First-principles data

Within r²SCAN with HSE06 band edges, c-BN (001) with an α-FeSi₂ overlayer (remark: this method failed its lab check) is found to have an Ec − EF at the interface of 3.62 eV and an EF − Ev at the interface of 2.16 eV.

Within r²SCAN+rVV10 with HSE06 band edges, P63mc MoN(10-10) on Fd-3m MgAl2O4(100) (remark: this method failed a lab check: a barrier's change between two metals on one substrate) is found to have an Ec − EF at the interface of 2.82 eV and an EF − Ev at the interface of 4.45 eV.

Within r²SCAN+rVV10 with HSE06 band edges, Bi(0001) on LiAlO2(100) (γ-LiAlO2 structure) is found to have an Ec − EF at the interface of 2.84 eV.

Within r²SCAN with hybrid band edges, a-Hf₂La₂O₇ on InGaP₂ (remark: a learned potential made the glass; this method failed its lab check) is found to have a conduction-band offset ΔEc (barrier for electrons) of 1.782 eV and a valence-band offset ΔEv (barrier for holes) of 2.241 eV.